DFT results

| Formula | Case | Theory | Remark | Zero-point correction to the reaction energy (from the separated reactants to the product) [eV] |
|---|---|---|---|---|
| Ge(111) with one Br on each top Ge atom | etch step (*Ge)2GeBr2 + F(g) → (*Ge)GeBr2F + *Ge• (F• breaking the Ge-Ge back bond; once the site has reacted with 1 Br2), 1.25 nm² slab cell | r2SCAN+rVV10 | an adsorbed atom starts beneath the surface; includes the strain of a crowded layer; other bonds change too | 0.04 |